DFT results

| Compound | Space group | System | Functional | Remark | Result |
|---|---|---|---|---|---|
| WPt$_4$ | I4/m | - | LDA | doubtful: it includes the strain energy of another functional's geometry | formation energy per atom -0.29 eV per atom |
| carbon diselenide | Pa$\bar{3}$ | - | optB88-vdW | - | bulk elastic modulus 11 GPa |
| Al$_6$N$_5$As | R3 | - | PET-OMAD-S (machine-learned potential) | - | C44 77.72 GPa; Poisson's ratio (Voigt–Reuss–Hill average) 0.266; Vickers hardness (empirical model) 13.26 GPa; speed of sound (longitudinal, polycrystalline) 8.845 km s⁻¹; transverse sound velocity v$_t$ of the polycrystalline aggregate 4.993 km s⁻¹; θ$_D$^el 721.1 K |
| MgZnO$_2$ | Pmmn | - | LDA+U | - | average volume per atom 9.2 Å³ per atom |
| MnNiCu$_5$ | Cm | - | r²SCAN | not the ground state | formation energy per atom 0.03 eV per atom |
| Ta$_8$Ni$_3$Pt | P422 | - | GGA-PBEsol | - | average volume per atom 15.7 Å³ per atom |
| BaSrBi$_4$O$_{12}$ | C2/m | biaxially strained by -0.8% in the (001) plane | mBJ | - | calculated bandgap energy 2.54 eV |
| Li$_2$EuGeS$_4$ | I$\bar{4}$2m | biaxially strained by +1.5% in the (100) plane | PET-OMat-S (machine-learned potential) | - | average volume per atom 21.2 Å³ per atom |
| RuCu$_2$Al$_3$ | P$\bar{3}$m1 | - | rev-vdW-DF2 | - | density of states within about 0.2 eV of the Fermi energy 0.309 states/eV per atom |
| Cs$_2$CuAuI$_6$ | I4/mmm | - | GGA-PBEsol | - | lowest zone-centre optic mode frequency (negative when imaginary) 22.22 cm-1 |
| BaPdSe$_2$O$_6$ | C2/c | - | mBJ | doubtful | effective mass of electrons 2.93 m_e |
| Nb$_2$Ti$_2$BiSb | I4mm | - | GGA-PBEsol | - | crystal density 8.530 g/cm^3; average nearest-neighbor distance ⟨d$_{NN}$⟩ 2.839 Å; lattice constant a 4.188 Å; c lattice constant 13.59 Å; average of the 5 shortest interatomic distances from the Nb site 2.844 Å |